Simulation summary

HfZrO4 (space group Cmmm, #65), copper substituting for hafnium (Cu_Hf) by r2SCAN meta-GGA (remark: this charge state isn't settled) => distance from the Cu atom to its nearest neighbour, O (charge +2) 1.86 Å, displacement of the Cu atom from the lattice site (charge +2) 0.23 Å